DFT results

According to DFT (PBEsol), MgNi4O8 (space group R-3m, rhombohedral) has a heat of formation of -1.12 eV/atom.